Computed values

Ag2H2F5 in C2/m; HSE06 hybrid DFT; largest absolute integrated magnetization in any Ag atomic sphere 0.32 μB; largest absolute integrated magnetization in any F atomic sphere 0.14 μB
Cs2NaRuF6 in Fm-3m; HSE06 hybrid DFT; largest absolute integrated magnetization in any Ru atomic sphere 0.66 μB